Computed values

Q: What does DFT-HSE06 give for tetragonal GdPt5Al2 in I4/mmm?
A: The density of states within about 0.2 eV of the Fermi energy is 0.182 states/eV per atom, the spin polarisation of the electronic states near the Fermi level is -5.81 %, the G_Hill is 73.84 GPa, the VRH Young's modulus is 195.5 GPa, the elastic tensor component C11 is 269.2 GPa and the elastic tensor component C12 is 148.5 GPa.

Task: estimate the LDA (VWN) result for rhombohedral MgZr2C in R-3m (at the lattice parameters of MgTi2C).
Answer: density of states within about 0.2 eV of the Fermi energy 0.372 states/eV per atom and mean Fermi velocity ⟨v_F⟩ 3.384 10⁵ m/s

Task: estimate the mBEEF result for orthorhombic MoCo2 in Cmcm (at a pressure of 15 GPa).
Answer: density of states within about 0.2 eV of the Fermi energy 0.915 states/eV per atom

Task: estimate the DFT-HSE06 result for C16 Zr2Ni.
Answer: density of states within about 0.2 eV of the Fermi energy 0.632 states/eV per atom

Q: What does DFT-PBEsol give for Ni2AgZn in P4/mmm?
A: The density of states within about 0.2 eV of the Fermi energy is 0.445 states/eV per atom, the mean Fermi velocity ⟨v_F⟩ is 4.756 10⁵ m/s, the G_Hill is 44.81 GPa, the VRH Young's modulus is 123.4 GPa, the elastic tensor component C11 is 212.2 GPa and the elastic tensor component C12 is 123.8 GPa.

Q: What does rev-vdW-DF2 give for tetragonal FePt2Rh in I-4m2 (at a pressure of 4 GPa)?
A: The density of states within about 0.2 eV of the Fermi energy is 1.271 states/eV per atom, the mean Fermi velocity ⟨v_F⟩ is 2.646 10⁵ m/s, the spin polarisation of the electronic states near the Fermi level is 3.85 % and the highest spin magnetic moment among all atomic sites is 2.947 μB.

Task: estimate the PBEsol+SOC result for Fe6SbSi in P4/mmm.
Answer: density of states within about 0.2 eV of the Fermi energy 0.754 states/eV per atom, highest spin magnetic moment among all atomic sites 2.638 μB and maximum on-site orbital magnetic moment (absolute value) 0.061 μB

Q: What does DFT-r2SCAN give for orthorhombic WRuRhPt in Pmmm?
A: The density of states within about 0.2 eV of the Fermi energy is 0.758 states/eV per atom and the mean Fermi velocity ⟨v_F⟩ is 3.852 10⁵ m/s.

Q: What does DFT-HSE06 give for rhombohedral Ba2Mg3Si in R-3m?
A: The density of states within about 0.2 eV of the Fermi energy is 0.566 states/eV per atom, the G_Hill is 20.51 GPa, the VRH Young's modulus is 50.16 GPa, the elastic tensor component C11 is 59.63 GPa, the elastic tensor component C12 is 21.38 GPa and the elastic tensor component C13 is 14.45 GPa.

Task: estimate the vdW-DF-cx result for tetragonal Mn3FeNi2 in P4/mmm (remark: doubtful: the cells may be in different spin or electronic states, so their differences needn't come from the stated change).
Answer: density of states within about 0.2 eV of the Fermi energy 0.921 states/eV per atom, spin polarisation of the electronic states near the Fermi level -20.27 % and highest spin magnetic moment among all atomic sites 3.450 μB

Q: What does r2SCAN+D3(BJ) give for orthorhombic La2InSi2 in Immm?
A: The density of states within about 0.2 eV of the Fermi energy is 0.568 states/eV per atom.

Task: estimate the OFR2 result for trigonal In4Bi in P-3m1 ([1-100] axis strained uniaxially by +1.6%).
Answer: density of states within about 0.2 eV of the Fermi energy 0.433 states/eV per atom, strain energy 1.451 meV atom⁻¹ and applied uniaxial stress (σ > 0 for tension) 0.427 GPa

Q: What does SCAN give for cubic Sc6Al2NO in Fm-3m?
A: The density of states within about 0.2 eV of the Fermi energy is 0.539 states/eV per atom.

Task: estimate the DFT-PBEsol result for cubic Nb2CrMn in Fm-3m.
Answer: density of states within about 0.2 eV of the Fermi energy 0.795 states/eV per atom and mean Fermi velocity ⟨v_F⟩ 4.008 10⁵ m/s

Task: estimate the DFT-PBEsol result for orthorhombic AlW2C2 in Immm.
Answer: density of states within about 0.2 eV of the Fermi energy 0.319 states/eV per atom, G_Hill 127.8 GPa, VRH Young's modulus 329.1 GPa, isotropic Poisson ratio (VRH) 0.288, longitudinal wave speed c_L in a polycrystal 5.924 km s⁻¹ and transverse acoustic velocity v_T in polycrystalline form 3.232 km s⁻¹

Q: What does DFT-PBEsol give for monoclinic GaAl3N3As in Pm?
A: The density of states within about 0.2 eV of the Fermi energy is 0.074 states/eV per atom.

Task: estimate the DFT (LDA) result for AlNi2 in I4/mmm.
Answer: density of states within about 0.2 eV of the Fermi energy 0.628 states/eV per atom and mean Fermi velocity ⟨v_F⟩ 3.845 10⁵ m/s

Q: What does optB88-vdW give for cubic Cr6PdPtN2 in Fm-3m (sheared by +2.25% between the [001] and [110] axes)?
A: The density of states within about 0.2 eV of the Fermi energy is 1.393 states/eV per atom and the highest spin magnetic moment among all atomic sites is 0.006 μB.

Task: estimate the HISS result for Mo2Ru3Ni in P3m1 (+2.25% shear strain between [11-20] and [1-100]).
Answer: density of states within about 0.2 eV of the Fermi energy 0.721 states/eV per atom, strain energy 2.139 meV atom⁻¹ and shear component of the stress tensor 2.155 GPa

Task: estimate the BLYP result for rutile vanadium(IV) oxide in P4_2/mnm (at a pressure of 2.5 GPa).
Answer: density of states within about 0.2 eV of the Fermi energy 0.543 states/eV per atom, spin polarisation of the electronic states near the Fermi level 97.64 % and highest spin magnetic moment among all atomic sites 0.851 μB

Q: What does DFT-PBEsol give for tetragonal Ni2AuCu3 in P4/mmm (remark: doubtful: the average over energy may be far from the value at the Fermi level itself, and can even change the other way)?
A: The density of states within about 0.2 eV of the Fermi energy is 0.694 states/eV per atom.

Q: What does r2SCAN+D3(BJ) give for cubic Ca3MgN in Pm-3m?
A: The density of states within about 0.2 eV of the Fermi energy is 0.627 states/eV per atom.

Q: What does DFT-HSE06 give for tetragonal Sr2IrZnC in P4/mmm?
A: The density of states within about 0.2 eV of the Fermi energy is 0.427 states/eV per atom.

Q: What does DFT-r2SCAN give for rhombohedral Sr2CuZn in R3m?
A: The density of states within about 0.2 eV of the Fermi energy is 0.662 states/eV per atom and the mean Fermi velocity ⟨v_F⟩ is 5.231 10⁵ m/s.